Simulation summary

## Rh(111) slab with adsorbed atomic C
RPBE//rev-vdW-DF2 results
remark: the same calculation in rev-vdW-DF2 missed its lab check
formation energy referenced to gas-phase CH4 and H2: 1.76 eV

## hydroxylated wurtzite ZnO(0001), with 5.6 bridging OH per nm², surface Zn atom (bonded to 3 O; 1.6 Å below the adsorbate-free surface's top heavy atom; one of 2 alike) beside intact adsorbed aniline, coverage 0.92 per nm²
PBEsol ΔSCF on r²SCAN+rVV10 geometries results
remark: the slab has an unscreened polarization field; the slab's own field lowers the top's lines by roughly 0.2 eV against the substrate's; its calibration, in a metal, may not carry over; a bond of the surface opens
binding energy E_b of the zinc 2p3/2 level with respect to the vacuum level of the surface without adsorbates (calibrated to one measured line): 1024.73 eV

## a-InGaZnO4 model prepared by cooling at 270 K/ps, In atom (neighbours O at 2.09, 2.11, 2.18, 2.20 and 2.31 Å; nearest metal Ga at 2.86 Å; 2.78 Å from the defect) at an O vacancy (charge +1; the missing O was bonded to 2 In, 1 Ga and 1 Zn; nearest metals In at 1.9 Å, Zn at 2.3 Å, In at 2.8 Å, Ga at 3.3 Å and Ga at 3.4 Å)
DFT-r2SCAN results
remark: not checked against measurements; a learned potential made the glass; it may ionize in a larger cell; this method's Ga and In couplings were 30 to 70% too small in two measured radicals; the isotropic part lacks core polarization; this form is never the stable one in HSE06
Fermi contact term for ¹¹⁵In: 145 MHz
¹¹⁵In hyperfine coupling tensor principal component (smallest in magnitude): 144 MHz
¹¹⁵In hyperfine coupling tensor principal component (intermediate in magnitude): 144 MHz
principal ¹¹⁵In hyperfine coupling constant of greatest magnitude: 147 MHz

## cyclic CH(SiH)CHCHCHCH adsorbed on the Si-terminated TiSi(210) surface (lattice parameters b < c < a)
rev-vdW-DF2 results
remark: this method missed its lab check
E_form (ref. SiH4(g), CH4(g), H2(g)): 4.81 eV